Computed values

Q: What does HSE06 (partly with r2SCAN force constants) + T-matrix and Boltzmann transport give for the Ni_C defect in 4H-carborundum (polytype 4H, site C(k), defect charge +2, Ni relaxed off-site (akin to interstitial + adjacent vacancy), defect density 1e20 cm^-3, scattering by free carriers excluded, direction-averaged) (remark: the same calculation in r2SCAN missed its lab check on dopants that give free carriers; from a small supercell, whose images affect the defect strongly)?
A: The lattice thermal conductivity at 300 K with defect scattering from the mass difference only is 243 W/m·K.